Simulation summary

We ran r2SCAN+rVV10 on the reaction Si2Cl6(g) → SiCl3* + SiCl3* (dissociative adsorption) at two bonded surface atoms (bare Si and bare Si) on otherwise H-covered Si(110) (1.25 nm² cell) and found that its length of the new Si-Si bond in the product (shorter of two) is 2.44 Å and its length of the new Si-Si bond in the product (longer of two) is 2.45 Å.